Simulation summary

We ran HSEsol on a (11-20) slab of Al2CO (space group #187) (8.6 Å film) and found that its computed lowest direct bandgap is 3.498 eV. We ran HSE06@PBE on a (100) slab of beta-InGaO3 (12.7 Å film) (remark: doubtful: differences from other cells or methods may come from unequal k-meshes, smearings or other settings) and found that its computed lowest direct bandgap is 3.390 eV. In experiments on bulk InGaO3 (β-Ga2O3 type, C2/m), the band gap is 3.3 eV (approximate). When a (001) slab of tetragonal SnF2 (8.2 Å film) is calculated with PBE, the computed lowest direct bandgap is 4.341 eV. When a (11-20) slab of CuPt-ordered GaAlAs2 (6.0 Å film) is calculated with HSE06@PBE, the computed lowest direct bandgap is 1.009 eV.